Calculated properties

Crystal; Symmetry; System; Functional; Surface energy [J/m2]
HfNiGe; F-43m; (111) surface, no spin; r²SCAN+rVV10; 2.40